- Ru [P63/mmc], free-standing 1.71 nm thick (0001) film, 8 atomic layers, with 7.9 F atoms/nm² adsorbed in an ordered layer on the top face, 300 K, current along [11-20]: RPBE on rescaled r2SCAN geometries (remark: not checked against measurements) ballistic electrical conductance per unit transverse length 28.5 G₀/nm, conductance per unit cross-section in the ballistic limit 1.28 ×10¹⁵ S/m², area-normalized ballistic conductance relative to bulk 0.892, σ/σ_bulk (same constant τ) 0.674, ballistic conductance ratio G/G_clean (same crystallographic direction) 0.859